HISS predicts that Ga4AlAs2Sb3 (Cm, monoclinic) has a theoretical width of the largest electronic gap close to EF of 1.375 eV and a theoretical occupied-unoccupied gap of 1.375 eV.
r²SCAN+rVV10 predicts that a Si-on-Ge substitution (Si_Ge) in stannite Cu2ZnGeS4 (I-42m, tetragonal) (sublattice concentration 1/5) has a theoretical width of the largest electronic gap close to EF of 0.926 eV and a theoretical occupied-unoccupied gap of 0.926 eV. As measured, undoped Cu2ZnGeS4 (stannite, I-42m) has a band gap of 2.25 eV (300 K, direct).
B1WC predicts that Ba4SbBiO (I4mm, tetragonal) has a theoretical width of the largest electronic gap close to EF of 1.352 eV and a theoretical occupied-unoccupied gap of 1.352 eV.
HSE gives Zn2SeMoO7 (P21) a theoretical width of the largest electronic gap close to EF of 5.370 eV and a theoretical occupied-unoccupied gap of 5.370 eV.